Simulation summary

Compound	Space group	System	Functional	Result	measured
wolframite-type GaTaO₄	-	-	the Bethe-Salpeter equation (on r2SCAN's bands)	BSE binding energy of the lowest singlet exciton 0.684 eV; E(first bright exciton) − E(S_1) 150 meV; splitting between the lowest singlet and the first non-dark singlet 131 meV; total oscillator strength per unit volume of the lowest-energy bright exciton 0.15 per nm³; oscillator strength of the first bright exciton along its strongest polarization direction 0.4 per nm³; exciton singlet–triplet splitting 138.6 meV	-
wurtzite AlN	No. 186	gap: HSE06	the Bethe-Salpeter equation (on r2SCAN's bands)	BSE binding energy of the lowest singlet exciton 0.218 eV; E(first bright exciton) − E(S_1) 0.000 meV; total oscillator strength per unit volume of the lowest-energy bright exciton 0.84 per nm³; exciton singlet–triplet splitting 22.8 meV	exciton binding energy 52 meV (wurtzite, A exciton)
Cs₃Sn₃SiCl₁₃	No. 147	-	the Bethe-Salpeter equation (on r2SCAN's bands)	BSE binding energy of the lowest singlet exciton 1.877 eV; E(first bright exciton) − E(S_1) 49 meV; splitting between the lowest singlet and the first non-dark singlet 49 meV; total oscillator strength per unit volume of the lowest-energy bright exciton 0.33 per nm³; oscillator strength of the first bright exciton along its strongest polarization direction 0.5 per nm³; exciton singlet–triplet splitting 1308.3 meV	-
Na2Te2O7	Imma	-	the Bethe-Salpeter equation (on r2SCAN's bands)	BSE binding energy of the lowest singlet exciton 0.542 eV; E(first bright exciton) − E(S_1) 537 meV; splitting between the lowest singlet and the first non-dark singlet 472 meV	-
Sr₃TeS₂	No. 164	gap: G0W0	the Bethe-Salpeter equation (on r2SCAN's bands)	BSE binding energy of the lowest singlet exciton 0.283 eV	-
CaO2	Pna21	-	the Bethe-Salpeter equation (on r2SCAN's bands)	BSE binding energy of the lowest singlet exciton 2.419 eV; E(first bright exciton) − E(S_1) 1535 meV; splitting between the lowest singlet and the first non-dark singlet 17 meV; total oscillator strength per unit volume of the lowest-energy bright exciton 0.27 per nm³; oscillator strength of the first bright exciton along its strongest polarization direction 0.8 per nm³; exciton singlet–triplet splitting 1062.5 meV	-
LaTaO₄	No. 13	-	the Bethe-Salpeter equation (on r2SCAN's bands)	BSE binding energy of the lowest singlet exciton 1.021 eV; E(first bright exciton) − E(S_1) 127 meV; total oscillator strength per unit volume of the lowest-energy bright exciton 0.10 per nm³; oscillator strength of the first bright exciton along its strongest polarization direction 0.3 per nm³; exciton singlet–triplet splitting 120.2 meV	-
La(CN₂)Cl	No. 11	gap: HSE06	the Bethe-Salpeter equation (on r2SCAN's bands)	BSE binding energy of the lowest singlet exciton 0.945 eV; E(first bright exciton) − E(S_1) 0.000 meV; splitting between the lowest singlet and the first non-dark singlet 0.000 meV; total oscillator strength per unit volume of the lowest-energy bright exciton 0.78 per nm³; oscillator strength of the first bright exciton along its strongest polarization direction 2.3 per nm³; exciton singlet–triplet splitting 142.7 meV	-
PbLuAgF6	P-6	-	the Bethe-Salpeter equation (on r2SCAN's bands)	BSE binding energy of the lowest singlet exciton 2.364 eV; E(first bright exciton) − E(S_1) 1726 meV; splitting between the lowest singlet and the first non-dark singlet 0.000 meV; total oscillator strength per unit volume of the lowest-energy bright exciton 1.23 per nm³; oscillator strength of the first bright exciton along its strongest polarization direction 1.8 per nm³; exciton singlet–triplet splitting 605.3 meV	-
KNaSO₄	No. 9	gap: HSE06	the Bethe-Salpeter equation (on r2SCAN's bands)	BSE binding energy of the lowest singlet exciton 1.579 eV; exciton singlet–triplet splitting 190.1 meV	-
AlSbTe	No. 119	-	the Bethe-Salpeter equation (on r2SCAN's bands)	BSE binding energy of the lowest singlet exciton 0.527 eV; splitting between the lowest singlet and the first non-dark singlet 0.000 meV; exciton singlet–triplet splitting 291.9 meV	-
SrHgO₂	No. 166	-	the Bethe-Salpeter equation (on r2SCAN's bands)	BSE binding energy of the lowest singlet exciton 1.225 eV; exciton singlet–triplet splitting 440.5 meV	-